Computed values

AsCuGa2Se2 (Cmc21) | HSE06 hybrid DFT | computed smallest valence-to-conduction band separation at the same k-point 0.90 eV | computed band gap in the presence of spin-orbit coupling 0.86 eV
AgBr4CuLi (Imma) | r²SCAN+rVV10 shifted to the HSE06 gap | computed absorption onset relative to the band gap 0.39 eV | photon energy at which the direct absorption coefficient reaches 10 μm⁻¹ 1.76 eV | α_dir(589 nm) 37 per μm | ideal solar conversion efficiency of a 0.5 micron thick PV cell without phonon-assisted absorption 21.9 %
CaCl8Pb2Sn (P2/m) | r²SCAN+rVV10 | ΔE(VB1–VB2) 0.92 eV
YZr3 (Pmmn) | r2SCAN meta-GGA | reflectivity for light of wavelength 450 nm 60 % | reflectivity for light of wavelength 550 nm 60 % | reflectivity for light of wavelength 633 nm 60 % | reflectivity for light of wavelength 650 nm 60 %
LaPd2Si3 (I4/mmm) | r2SCAN meta-GGA | crystal density 6.56 g/cm^3
AgCaF3 (Cmmm) | r2SCAN meta-GGA | ΔE(VB1–VB2) 0.62 eV
C12La21Mn8Sn7 (Fm-3m) | r2SCAN meta-GGA | unscreened Drude plasma energy 1.25 eV | lowest volume plasmon energy Ep 12.54 eV | total solar absorptance of an opaque surface 54 % | luminous transmittance of a 10 nm thick film 34 % | mean ε2 over 800–2500 nm (interband only, no Drude term) 21
TiRh2 (Pnma) | r2SCAN meta-GGA | EFG tensor eigenvalue Vzz for Ti 1.33 ×10²¹ V/m² | EFG asymmetry (Ti) 0.08 | unsigned quadrupole coupling constant (QCC) of Ti 7.95 MHz | highest NQR transition frequency for Ti 1.70 MHz
C11H13N5O4 (P21) | r²SCAN+rVV10 | me* 6.80 m0
Sr2NiSbO6 (I4/m) | r²SCAN+U | mean Sr Bader volume 15.4 Å³ | mean Ni Bader volume 7.7 Å³ | mean Sb Bader volume 8.6 Å³ | mean O Bader volume 12.4 Å³
Cs3Np2ScSe6 (C2/m) | r²SCAN+rVV10 | hull distance 14 meV per atom | cohesive energy 4.53 eV atom⁻¹ | crystal density 5.98 g/cm^3 | energy of formation including the spin-orbit interaction -1.777 eV atom⁻¹
HgS (Fddd) | r²SCAN+rVV10 | computed smallest valence-to-conduction band separation at the same k-point 0.66 eV | computed band gap in the presence of spin-orbit coupling 0.66 eV; vs experimental value: HgS (red HgS, P3121): band gap 2.1 eV; HgS (trigonal): band gap 2.0 eV (approximate value)
FeMg2Rh3 (P4/mmm) | r2SCAN meta-GGA | second-order elastic constant C11 243 GPa | second-order elastic constant C12 119 GPa | second-order elastic constant C13 102 GPa | second-order elastic constant C33 221 GPa | second-order elastic constant C44 93.0 GPa | second-order elastic constant C66 94.6 GPa
Ga4IrRh2Sr (R-3m) | r2SCAN meta-GGA | free-carrier plasma frequency 3.91 eV | rms electron group velocity at EF 5.01 ×10⁵ m/s | λ × ρ0 18.5 ×10⁻¹⁶ Ω m² | minimum plasma energy ħω_p 1.35 eV | highest plasma frequency ωp in any direction 4.70 eV | electrical resistivity times electron mean free path (ρ·λ) for transport along the best axis 13.1 ×10⁻¹⁶ Ω m²
AuSbSr (P-6m2) | r²SCAN+rVV10 | N(EF) including spin-orbit coupling 0.22 per eV per atom
AgCuZrSe3 (P21/m) | r2SCAN meta-GGA | cell volume per atom 21.9 Å^3/atom